Computed values

[DFT-PBEsol] Ge1 Mn1 Rh1 Ru1 (F-43m), -3% biaxial strain parallel to (001): orbital magnetic moment μL of the most magnetic species = 0.032 μB, energy relative to the unstrained structure = 22.86 meV atom⁻¹, average of the two in-plane principal stresses (tension taken as positive) = -8.954 GPa
[WC] Heusler Co2MnGa (Fm-3m): orbital magnetic moment μL of the most magnetic species = 0.027 μB
[DFT-PBEsol] Fe1 Ni1 Pd2 (P4/mmm), +2% equibiaxial strain in (001), other strain components zero: orbital magnetic moment μL of the most magnetic species = 0.073 μB, energy relative to the unstrained structure = 13.22 meV atom⁻¹, average of the two in-plane principal stresses (tension taken as positive) = 7.886 GPa
[rev-vdW-DF2] Fe1 Mn1 S2 (P-4m2), -1.5% equibiaxial strain in (001), other strain components zero (remark: not the ground state; doubtful): orbital magnetic moment μL of the most magnetic species = 0.013 μB, energy relative to the unstrained structure = 3.320 meV atom⁻¹, average of the two in-plane principal stresses (tension taken as positive) = -1.653 GPa
[rVV10] Co4 Fe1 Ni1 (P6/mmm): orbital magnetic moment μL of the most magnetic species = 0.062 μB, Poisson's ratio (Hill) = 0.334, longitudinal sound velocity vl (polycrystalline) = 5.861 km/s, shear sound speed (polycrystalline) = 2.923 km/s, Debye temperature (elastic) = 434.4 K
[DFT (LDA)] Co1 Pd2 Zn1 (P4mm), +0.75% biaxial strain parallel to (001): orbital magnetic moment μL of the most magnetic species = 0.089 μB, energy relative to the unstrained structure = 0.568 meV atom⁻¹, average of the two in-plane principal stresses (tension taken as positive) = 0.860 GPa
[DFT-PBEsol] inverse Heusler Mn2CoGe, -1.5% biaxial strain parallel to (001): orbital magnetic moment μL of the most magnetic species = 0.018 μB, energy relative to the unstrained structure = 3.017 meV atom⁻¹, average of the two in-plane principal stresses (tension taken as positive) = -2.878 GPa
[WC] Co2GaGe (Fm-3m): orbital magnetic moment μL of the most magnetic species = 0.028 μB